Calculated properties

crystal, case, functional, remark, result
"Mo–I bond cleavage in adsorbed MoI, leaving Mo* and I*, on Mo5Si3(110) with Si termination", -, harmonic transition-state theory on rev-vdW-DF2, this method missed its lab check on barriers, "log10 of the forward rate constant in s⁻¹ (200 °C) -0.4; log10 of the forward rate constant in s⁻¹ (300 °C) 1.9; log10 of the forward rate constant in s⁻¹ (400 °C) 3.5; log10 of the backward rate constant in s⁻¹ (300 °C, per site at unit coverages) 7.1"
H–I bond scission in HI* to give H* and I* on Si-terminated tetragonal WSi2(112) in the presence of 14.5 preadsorbed O per nm², 1.24 nm² surface supercell, harmonic transition-state theory on optB88-vdW//rev-vdW-DF2, "the same calculation in rev-vdW-DF2 missed its lab check on clean surfaces' barriers; the surface itself rearranges; the layer has a lower arrangement that the search missed; the barrier may be too high, as the path starts above the reactants' lowest state; the layer rearranges into a higher form than its reference, and a lower one may exist; may include a further rebuilding of the surface", log10 of the forward rate constant in s⁻¹ (200 °C) -9.8; log10 of the forward rate constant in s⁻¹ (300 °C) -5.9; log10 of the forward rate constant in s⁻¹ (400 °C) -3.1